Ga6CaTe10 in C2 | r²SCAN+rVV10 shifted to the HSE06 gap | zero-frequency electronic refractive index 2.89 | high-frequency relative permittivity 8.35 | n(589 nm) 3.37 | static electronic birefringence 0.041 | birefringence Δn at 589 nm 0.100 | absorption threshold for vertical transitions at α = 1 μm⁻¹ 1.93 eV
PuZn2CsBr8 in R-3 | r²SCAN+rVV10 | formation energy per atom -1.49 eV/atom
Am5CeN6 in C2/m | r²SCAN | cell volume per atom 15.8 Å3/atom
IrNi2 in Immm | r²SCAN | nickel electric field gradient (Vzz) 1.47 ×10²¹ V/m² | quadrupole asymmetry parameter for nickel 0.96 | magnitude of the Ni quadrupole coupling constant 5.75 MHz | maximum nickel nuclear quadrupole resonance (NQR) frequency 3.29 MHz
UO5Se in P2_1/m | r²SCAN+rVV10 | effective mass of electrons 40.00 mₑ
spinel MgLu2Se4 | r²SCAN+rVV10 | m*_DOS (electrons) 0.38 mₑ | effective DOS Nc (T = 300 K) 6e+18 cm^-3 | CB1–CB2 separation 0.51 eV | mh* 0.89 mₑ | effective hole mass for density of states calculations 2.1 mₑ | effective valence band density of states (300 K) 7.4e+19 cm^-3
VCoPdPt in I-4m2 | r²SCAN | Re εr at 633 nm wavelength -4.7 | imaginary part of the relative permittivity at 633 nm 33
Pt3CaP in P4/nmm | r²SCAN | average net Bader charge per Ca atom 1.47 e | average net Bader charge per Pt atom -0.51 e | average net Bader charge per P atom 0.05 e
Th2Zn17-type Fe17Pr2 | r²SCAN | CIELAB lightness 78 | a* coordinate in CIELAB color space -1 | yellowness (b*) 2 | C*ab 2
UCeRb2S4 in P2/m | HSE06 | calculated Eg (direct) 0.81 eV
Rh2InGa2 in P4/mbm | r²SCAN | CIELAB lightness 76 | a* coordinate in CIELAB color space 1 | yellowness (b*) 1 | C*ab 1
Y3SiN in Cmcm | r²SCAN | plasma frequency 2.78 eV | Fermi-surface rms average of vF 3.40 ×10⁵ m/s | interconnect figure of merit ρλ 25.3 ×10⁻¹⁶ Ω m² | lowest free-carrier plasma energy 0.94 eV | Drude plasma energy (maximum over directions) 4.34 eV | resistivity–mean free path product along the best axis 11.6 ×10⁻¹⁶ Ω m²